First-principles data

- amorphous SiO2 film surface with an areal OH density of 4.1/nm², methoxo(methyl)bis(methylcyclopentadienyl)hafnium adsorbed on a full inhibitor layer of (dimethylamino)trimethylsilane (bound by SiMe3(NMe2) + H* → SiC3H9* + C2H7N; 2.8 per nm²), less one molecule per cell,, 1.45 nm² of surface per supercell: transition-state theory on rev-vdW-DF2//r2SCAN+rVV10 (remark: not checked against measurements; one patch of a glass that a learned potential made; the slab has a lower form; with estimated vibrations) Arrhenius activation energy of molecular desorption at 250 °C 0.75 eV, log10 k_des (k_des in s⁻¹) for desorption of the intact molecule at 150 °C 9.8, log10 k_des (k_des in s⁻¹) for desorption of the intact molecule at 250 °C 11.6, log10 k_des (k_des in s⁻¹) for desorption of the intact molecule at 350 °C 12.7